{"compound": "Na3Ba3PBi2", "space_group": "P-62m", "system": "(10-10) surface, 21.7 Å film", "method": "LDA", "E_vac − E_CBM [eV]": 2.89}